First-principles data

## CaBO3 (P1)
DFT-HSE06 results
computed minimum direct band gap: 6.561 eV

## As4 Sn1 Tl2 Zn1 (No. 121), using the ZnIn2SnAs4 cell parameters
r2SCAN50 results
computed minimum direct band gap: 1.636 eV